| Crystal | System | Method | Remark | Result |
|---|---|---|---|---|
| H3O⁺-promoted hydrolysis of the Si–N bond of the Si3N4 model cluster Si(NH2)F2-NH2 in water | 3 additional explicit waters, etchant concentration 1 mol/L, associative mechanism, alternative to the lowest-energy path located | ωB97M-V/SMD//B3LYP-D4 | this method missed its lab check; rough, as a constrained structure stands in for a saddle; ωB97M-V's Si-N barriers are far below those from measured etch rates | Gibbs energy barrier at 25 °C (largest rise from the reactants or any minimum reached first) 70.8 kJ/mol |
| the product complex of the gas-phase protolysis Pt(MeCp)(CH3)3 + CH3OH → Pt(CH3O)(CH3)3 + MeCpH | singlet; MeCpH: 1-methylcyclopentadiene | ωB97X-D3(BJ) | - | Pt-C distance (bond that the reaction breaks) 2.45 Å; Pt-C Mayer bond order (bond that the reaction breaks) 0.50; H-O distance (bond that the reaction breaks) 4.55 Å; H-O Mayer bond order (bond that the reaction breaks) 0.00; Pt-O distance (bond that the reaction forms) 2.01 Å; Pt-O Mayer bond order (bond that the reaction forms) 0.63 |
| reaction Ti(N(CH3)2)Cl2* → Ti(N(CH3)2)Cl* + Cl* on Al-terminated Al3Ti(110) | - | RPBE//rev-vdW-DF2 | - | activation barrier from the adsorbed reactant 0.43 eV |
| a-In–Ga–Zn–O with cation ratio In:Ga:Zn = 1:3:2 | O atom (bonded to 2 Ga and 1 Zn; 3.11 Å from the defect) at an O vacancy (charge 0; the missing O was bonded to 3 Ga; nearest metals Ga at 1.4 Å, Ga at 1.6 Å, Ga at 3.3 Å, Zn at 3.3 Å and Zn at 3.3 Å) | LAK on r²SCAN geometries | such values missed their lab check; a learned potential made the glass | quadrupole coupling C_Q of ¹⁷O 3.76 MHz |